Computed values

GW (G₀W₀@HSE06) run on C16H4Cl4N4 (P-1, no. 2), under biaxial strain of -0.5% in the (010) plane finished: theoretical energy gap = 3.37 eV
hybrid DFT (HSE06) run on PbZnTe2 (C2/m, no. 12) finished: theoretical energy gap = 0.72 eV
N12-SX run on C28H18N6 (P-1, no. 2) finished: theoretical energy gap = 0.56 eV
HSEsol run on IrCuAl2 (Cmme, no. 67), ε_[010] = -2.4%, uniaxial finished: theoretical energy gap = 0.00 eV
GW (G₀W₀@HSE06) run on copper molybdate (Cmcm, no. 63), ε_[100] = +0.8%, uniaxial finished: theoretical energy gap = 5.10 eV
hybrid DFT (HSE06) run on zavaritskite (bismuth oxyfluoride) finished: theoretical energy gap = 3.83 eV [measured: band gap 3.4 eV]
hybrid DFT (HSE06) run on lanthanum arsenate (I41/a, no. 88) finished: theoretical energy gap = 6.35 eV
B3PW91 run on InGa4AlP6 (Pmm2, no. 25), ε_[001] = +3%, uniaxial finished: theoretical energy gap = 2.54 eV